According to r²SCAN, interstitial N$_{2}$ in amorphous In-Ga-O (In:Ga = 1:2) (at a void-edge site hosting molecular N$_{2}$ at q = 0, one N coordinated to In at 2.56 Å, the other not metal-coordinated, E$_{F}$ = E$_{C}$, N$_{2}$ gas reference) (remark: a learned potential made the glass; not checked against measurements; without dispersion; one site in one model) has a defect formation energy, q = 0 of 1.50 eV.